## tetragonal Ba5Ga2Sb (I4/mcm, No. 140)
r2SCAN results
local magnetic moment on Ga: 0.07 Bohr magnetons